| crystal | symmetry | system | method | largest local d moment surviving at long times in the paramagnet [Bohr magnetons] | maximum instantaneous local moment of a d shell [Bohr magnetons] |
|---|---|---|---|---|---|
| ZrMoO4 | #65 | (100) facet, 10.0 Å film | PBEsol+DMFT | 2.190 | 2.518 |
| Mn2CoAl | #216 | gold-for-cobalt substitution (AuCo), 1 in 8 | PBEsol+DMFT | 3.305 | 3.521 |